Computed values

rock-salt PbSe [Fm-3m], Sn on Pb's site, with the pure elements as reservoirs
functional: r2SCAN+rVV10 with HSE06 band edges
remark: not checked against measurements
formation energy with the Fermi level at midgap: 0.50 eV
preferred defect charge q with the electron chemical potential at mid-gap: 0.00 e

MgZnO2 [Pmc21], Ag on Mg's site, an ordered alloy, with the pure elements as reservoirs
functional: r2SCAN with HSE06 band edges
remark: not checked against measurements
formation energy with the Fermi level at midgap: 6.74 eV
preferred defect charge q with the electron chemical potential at mid-gap: 0.00 e

GaAlSb2 [P-4m2], Re on Ga's site, an ordered alloy, with the pure elements as reservoirs
functional: DFT-HSE06
remark: a hybrid suits this metal reservoir poorly; not checked against measurements
formation energy with the Fermi level at midgap: 3.69 eV
preferred defect charge q with the electron chemical potential at mid-gap: 0.00 e
formation energy E_f of the defect with charge +1 for a Fermi level at the top of the valence band: 3.57 eV
formation energy E_f of the defect with charge 0 for a Fermi level at the top of the valence band: 3.69 eV

2H-MoSe2, Ag at the Mo position, Δμi = 0 for all elements, relative to the elemental phases
functional: DFT-HSE06
remark: a hybrid suits this metal reservoir poorly; not checked against measurements
formation energy with the Fermi level at midgap: 5.86 eV
preferred defect charge q with the electron chemical potential at mid-gap: -1 e
formation energy E_f of the defect with charge 0 for a Fermi level at the top of the valence band: 5.94 eV
formation energy E_f of the defect with charge -1 for a Fermi level at the top of the valence band: 6.57 eV
formation energy E_f of the defect with charge -2 for a Fermi level at the top of the valence band: 7.72 eV

MgZn3Se4 [P-43m], Ni on Zn's site, an ordered alloy, with the pure elements as reservoirs
functional: r2SCAN with HSE06 band edges
remark: not checked against measurements
formation energy with the Fermi level at midgap: 1.52 eV
preferred defect charge q with the electron chemical potential at mid-gap: 0.00 e

BN [F-43m], Mn on B's site, with the pure elements as reservoirs
functional: r2SCAN with HSE06 band edges
remark: not checked against measurements
formation energy with the Fermi level at midgap: 6.73 eV
preferred defect charge q with the electron chemical potential at mid-gap: 0.00 e

YAG (Y3Al5O12), Fe interstitial, Δμi = 0 for all elements, relative to the elemental phases
functional: rev-vdW-DF2 with HSE06 band edges
remark: a lower state may be missing; not checked against measurements
formation energy with the Fermi level at midgap: 4.32 eV
preferred defect charge q with the electron chemical potential at mid-gap: 2 e

Si2CN4 [Aea2, no. 41], vanadium at the C position, Δμi = 0 for all elements, relative to the elemental phases
functional: rev-vdW-DF2 with HSE06 band edges
remark: not converged with the cell's size; not checked against measurements
formation energy with the Fermi level at midgap: 1.45 eV
preferred defect charge q with the electron chemical potential at mid-gap: 0.00 e

C-type Sc2O3, Cd at the Sc position, Wyckoff 8a site with 6 O neighbours, mean distance 2.12 Å, chemical potentials set to the elemental phases
functional: rev-vdW-DF2 with HSE06 band edges
remark: a lower state may be missing; not checked against measurements
formation energy with the Fermi level at midgap: 6.56 eV
preferred defect charge q with the electron chemical potential at mid-gap: -1 e

CaF2 [Fm-3m, no. 225], Nb at the Ca position, Δμi = 0 for all elements, relative to the elemental phases
functional: rev-vdW-DF2 with HSE06 band edges
remark: not checked against measurements
formation energy with the Fermi level at midgap: 4.31 eV
preferred defect charge q with the electron chemical potential at mid-gap: 1 e

stibnite Sb2S3 [Pnma, no. 62], W at the Sb position, Wyckoff 4c, CN = 5 (S), d_avg = 2.70 Å, μi = μi(elemental phase)
functional: DFT-HSE06
remark: a hybrid suits this metal reservoir poorly; not checked against measurements
formation energy with the Fermi level at midgap: 0.37 eV
preferred defect charge q with the electron chemical potential at mid-gap: 1 e
formation energy E_f of the defect with charge +3 for a Fermi level at the top of the valence band: -2.18 eV
formation energy E_f of the defect with charge +2 for a Fermi level at the top of the valence band: -1.45 eV
formation energy E_f of the defect with charge +1 for a Fermi level at the top of the valence band: -0.55 eV
formation energy E_f of the defect with charge 0 for a Fermi level at the top of the valence band: 0.56 eV

ordered In0.25Al0.75As [P-43m, no. 215], Pb at the In position, ordered alloy, chemical potentials referenced to the elemental phases
functional: rev-vdW-DF2 with HSE06 band edges
remark: not checked against measurements
formation energy with the Fermi level at midgap: 1.29 eV
preferred defect charge q with the electron chemical potential at mid-gap: 1 e

MgZnSe2 [P-4m2], Sc on Mg's site, an ordered alloy, with the pure elements as reservoirs
functional: r2SCAN+rVV10 with HSE06 band edges
remark: not checked against measurements
formation energy with the Fermi level at midgap: -0.74 eV
preferred defect charge q with the electron chemical potential at mid-gap: 1 e

galena (PbS) [Fm-3m], Au on Pb's site, with the pure elements as reservoirs
functional: DFT-HSE06
remark: not checked against measurements
formation energy with the Fermi level at midgap: 1.38 eV
preferred defect charge q with the electron chemical potential at mid-gap: -1 e
formation energy E_f of the defect with charge -1 for a Fermi level at the top of the valence band: 1.78 eV

ordered Mg0.75Cd0.25Te [P-43m, no. 215], Mo at the Mg position, ordered alloy, chemical potentials referenced to the elemental phases
functional: DFT-HSE06
remark: a hybrid suits this metal reservoir poorly; not checked against measurements
formation energy with the Fermi level at midgap: 3.89 eV
preferred defect charge q with the electron chemical potential at mid-gap: 0.00 e
formation energy E_f of the defect with charge +2 for a Fermi level at the top of the valence band: 2.14 eV
formation energy E_f of the defect with charge +1 for a Fermi level at the top of the valence band: 2.67 eV
formation energy E_f of the defect with charge 0 for a Fermi level at the top of the valence band: 3.89 eV
formation energy E_f of the defect with charge -1 for a Fermi level at the top of the valence band: 6.03 eV

luzonite-type Ga0.75Al0.25As, Ti at the Ga position, ordered alloy, chemical potentials referenced to the elemental phases
functional: rev-vdW-DF2 with HSE06 band edges
remark: not checked against measurements
formation energy with the Fermi level at midgap: 0.74 eV
preferred defect charge q with the electron chemical potential at mid-gap: 0.00 e

ordered AlSb0.125As0.875 [F-43m, no. 216], B at the Al position, ordered alloy, 16e site, 3As+1Sb neighbours, mean bond 2.49 Å, μi set to the pure elemental phases
functional: DFT-HSE06
remark: not checked against measurements
formation energy with the Fermi level at midgap: 1.93 eV
preferred defect charge q with the electron chemical potential at mid-gap: 0.00 e
formation energy E_f of the defect with charge 0 for a Fermi level at the top of the valence band: 1.93 eV

CdI2-type HfS2, Bi at the Hf position, Δμi = 0 for all elements, relative to the elemental phases
functional: DFT-HSE06
remark: a hybrid suits this metal reservoir poorly; not checked against measurements
formation energy with the Fermi level at midgap: 5.07 eV
preferred defect charge q with the electron chemical potential at mid-gap: -1 e
formation energy E_f of the defect with charge 0 for a Fermi level at the top of the valence band: 5.69 eV
formation energy E_f of the defect with charge -1 for a Fermi level at the top of the valence band: 6.00 eV

hexagonal La2O3, Co at the La position, Δμi = 0 for all elements, relative to the elemental phases
functional: rev-vdW-DF2 with HSE06 band edges
remark: not checked against measurements
formation energy with the Fermi level at midgap: 7.32 eV
preferred defect charge q with the electron chemical potential at mid-gap: -1 e

Al7BN8 [Cm, no. 8], Fe at the B position, ordered alloy, chemical potentials referenced to the elemental phases
functional: DFT-HSE06
remark: a hybrid suits this metal reservoir poorly; not checked against measurements
formation energy with the Fermi level at midgap: 0.09 eV
preferred defect charge q with the electron chemical potential at mid-gap: 0.00 e
formation energy E_f of the defect with charge +1 for a Fermi level at the top of the valence band: -0.06 eV
formation energy E_f of the defect with charge 0 for a Fermi level at the top of the valence band: 0.09 eV
formation energy E_f of the defect with charge -1 for a Fermi level at the top of the valence band: 2.88 eV
formation energy E_f of the defect with charge -3 for a Fermi level at the top of the valence band: 12.66 eV

AlSb [F-43m, no. 216], Sr at the Al position, Δμi = 0 for all elements, relative to the elemental phases
functional: DFT-HSE06
remark: not checked against measurements
formation energy with the Fermi level at midgap: 0.73 eV
preferred defect charge q with the electron chemical potential at mid-gap: -1 e
formation energy E_f of the defect with charge 0 for a Fermi level at the top of the valence band: 1.05 eV
formation energy E_f of the defect with charge -1 for a Fermi level at the top of the valence band: 1.61 eV

β-MoSi2, Mn interstitial, Δμi = 0 for all elements, relative to the elemental phases
functional: r2SCAN with HSE06 band edges
remark: an unsure finite-size correction; a lower state may be missing; not checked against measurements
formation energy with the Fermi level at midgap: 4.54 eV
preferred defect charge q with the electron chemical potential at mid-gap: -1 e

ordered ZnSe0.25S0.75 [P-43m, no. 215], Ge at the Zn position, ordered alloy, chemical potentials referenced to the elemental phases
functional: DFT-HSE06
remark: not checked against measurements
formation energy with the Fermi level at midgap: 2.69 eV
preferred defect charge q with the electron chemical potential at mid-gap: 0.00 e
formation energy E_f of the defect with charge +2 for a Fermi level at the top of the valence band: -0.24 eV
formation energy E_f of the defect with charge 0 for a Fermi level at the top of the valence band: 2.69 eV

InAl3P4 [P-43m], interstitial Cr, an ordered alloy, with the pure elements as reservoirs
functional: r2SCAN with HSE06 band edges
remark: a lower state may be missing; not checked against measurements
formation energy with the Fermi level at midgap: 1.38 eV
preferred defect charge q with the electron chemical potential at mid-gap: 1 e

diamond-cubic Ge [Fd-3m, no. 227], substitutional Nb impurity, Δμi = 0 for all elements, relative to the elemental phases
functional: r2SCAN with HSE06 band edges
remark: an unsure finite-size correction; not checked against measurements
formation energy with the Fermi level at midgap: 2.42 eV
preferred defect charge q with the electron chemical potential at mid-gap: -1 e

GaAl3P4 [P-43m], interstitial W, an ordered alloy, with the pure elements as reservoirs
functional: rev-vdW-DF2 with HSE06 band edges
remark: a lower state may be missing; not checked against measurements
formation energy with the Fermi level at midgap: 4.19 eV
preferred defect charge q with the electron chemical potential at mid-gap: 1 e

Zn2SnO4 [P4_122, no. 91], Ba at the Sn position, Δμi = 0 for all elements, relative to the elemental phases
functional: rev-vdW-DF2 with HSE06 band edges
remark: not converged with the cell's size; not checked against measurements
formation energy with the Fermi level at midgap: 3.26 eV
preferred defect charge q with the electron chemical potential at mid-gap: -1 e

ordered AlSb0.75As0.25 [P-43m, no. 215], Li interstitial, ordered alloy, chemical potentials referenced to the elemental phases
functional: r2SCAN+rVV10 with HSE06 band edges
remark: a lower state may be missing; not checked against measurements
formation energy with the Fermi level at midgap: -0.69 eV
preferred defect charge q with the electron chemical potential at mid-gap: 1 e

ordered Hf0.5Zr0.5O2 [P2_1, no. 4], Cd at the Zr position, ordered alloy, chemical potentials referenced to the elemental phases
functional: DFT-HSE06
remark: a hybrid suits this metal reservoir poorly; not checked against measurements
formation energy with the Fermi level at midgap: 7.74 eV
preferred defect charge q with the electron chemical potential at mid-gap: -2 e
formation energy E_f of the defect with charge 0 for a Fermi level at the top of the valence band: 11.09 eV
formation energy E_f of the defect with charge -2 for a Fermi level at the top of the valence band: 13.48 eV

B-Ta2O5, Co at the Ta position, Δμi = 0 for all elements, relative to the elemental phases
functional: DFT-HSE06
remark: a hybrid suits this metal reservoir poorly; not checked against measurements
formation energy with the Fermi level at midgap: 7.51 eV
preferred defect charge q with the electron chemical potential at mid-gap: -2 e
formation energy E_f of the defect with charge +4 for a Fermi level at the top of the valence band: 4.77 eV
formation energy E_f of the defect with charge -1 for a Fermi level at the top of the valence band: 10.98 eV
formation energy E_f of the defect with charge -2 for a Fermi level at the top of the valence band: 12.26 eV
formation energy E_f of the defect with charge -3 for a Fermi level at the top of the valence band: 14.72 eV

HfO2 [P42/nmc], Rh on Hf's site, with the pure elements as reservoirs
functional: r2SCAN with HSE06 band edges
remark: not checked against measurements
formation energy with the Fermi level at midgap: 9.80 eV
preferred defect charge q with the electron chemical potential at mid-gap: -1 e

rutile GeO2, Ar interstitial, Δμi = 0 for all elements, relative to the elemental phases
functional: rev-vdW-DF2 with HSE06 band edges
remark: a lower state may be missing; not checked against measurements
formation energy with the Fermi level at midgap: 10.59 eV
preferred defect charge q with the electron chemical potential at mid-gap: 0.00 e